Simulation summary

* orthorhombic Mg3FeSi2O8 (space group Pmc21): r2SCAN+U and HSE06 (remark: signs depend on the cell's orientation) piezoelectric strain constant d15 -2.7 pC/N, piezoelectric strain constant d24 0.0 pC/N, piezoelectric strain constant d31 0.2 pC/N, piezoelectric strain constant d32 0.1 pC/N, piezoelectric strain constant d33 -0.7 pC/N
* triclinic La3Y5O12 (space group P1): DFT (r2SCAN) (remark: signs depend on the cell's orientation) piezoelectric strain constant d11 0.1 pC/N, piezoelectric strain constant d12 0.1 pC/N, piezoelectric strain constant d13 0.3 pC/N, piezoelectric strain constant d14 0.0 pC/N, piezoelectric strain constant d15 0.1 pC/N, piezoelectric strain constant d16 0.2 pC/N
* SrAg2GeSe2S2 (space group C2): DFT (r2SCAN) (remark: signs depend on the cell's orientation) piezoelectric strain constant d14 -5.6 pC/N, piezoelectric strain constant d16 -2.1 pC/N, piezoelectric strain constant d21 -8.2 pC/N, piezoelectric strain constant d22 13.2 pC/N, piezoelectric strain constant d23 -4.0 pC/N, piezoelectric strain constant d25 -18.6 pC/N
* monoclinic ordered SnSe1.5S0.5 (space group Pm): r2SCAN+rVV10 and r2SCAN (remark: signs depend on the cell's orientation) piezoelectric strain constant d11 -1.0 pC/N, piezoelectric strain constant d12 0.1 pC/N, piezoelectric strain constant d13 0.1 pC/N, piezoelectric strain constant d15 0.4 pC/N, piezoelectric strain constant d24 -1.9 pC/N, piezoelectric strain constant d26 -2.0 pC/N
* orthorhombic DyAgSe2 (space group P212121): DFT (r2SCAN) (remark: signs depend on the cell's orientation) piezoelectric strain constant d14 1.8 pC/N, piezoelectric strain constant d25 -1.3 pC/N, piezoelectric strain constant d36 -4.9 pC/N
* monoclinic MnFeV4O12 (space group C2): r2SCAN+U and HSE06 (remark: signs depend on the cell's orientation) piezoelectric strain constant d14 -1.6 pC/N, piezoelectric strain constant d16 2.7 pC/N, piezoelectric strain constant d21 0.0 pC/N, piezoelectric strain constant d22 -1.1 pC/N, piezoelectric strain constant d23 0.2 pC/N, piezoelectric strain constant d25 0.5 pC/N
* KLaSiSe4 (space group P21): r2SCAN+rVV10 and r2SCAN (remark: signs depend on the cell's orientation) piezoelectric strain constant d14 -0.3 pC/N, piezoelectric strain constant d16 -1.9 pC/N, piezoelectric strain constant d21 -0.2 pC/N, piezoelectric strain constant d22 16.2 pC/N, piezoelectric strain constant d23 -6.0 pC/N, piezoelectric strain constant d25 -1.7 pC/N
* trigonal SrRuTaO6 (space group P312): r2SCAN and HSE06 (remark: signs depend on the cell's orientation) piezoelectric strain constant d14 5.0 pC/N, piezoelectric strain constant d22 -4.2 pC/N
* hexagonal SrZnOSe (space group P63mc): DFT (r2SCAN) (remark: signs depend on the cell's orientation) piezoelectric strain constant d15 13.0 pC/N, piezoelectric strain constant d31 3.6 pC/N, piezoelectric strain constant d33 -5.7 pC/N
* rhombohedral MnSc2SnO6 (space group R3): r2SCAN+U and HSE06 (remark: signs depend on the cell's orientation) piezoelectric strain constant d11 -0.8 pC/N, piezoelectric strain constant d14 2.1 pC/N, piezoelectric strain constant d15 1.5 pC/N, piezoelectric strain constant d22 0.3 pC/N, piezoelectric strain constant d31 -0.7 pC/N, piezoelectric strain constant d33 0.5 pC/N
* tetragonal Ag2MgTiSe4 (space group I-4): r2SCAN+rVV10 and r2SCAN (remark: signs depend on the cell's orientation) piezoelectric strain constant d14 24.6 pC/N, piezoelectric strain constant d15 -7.2 pC/N, piezoelectric strain constant d31 -1.8 pC/N, piezoelectric strain constant d36 13.8 pC/N
* SiTe2 (space group I-42d): r2SCAN+rVV10 and r2SCAN (remark: signs depend on the cell's orientation) piezoelectric strain constant d14 -1.0 pC/N, piezoelectric strain constant d36 10.9 pC/N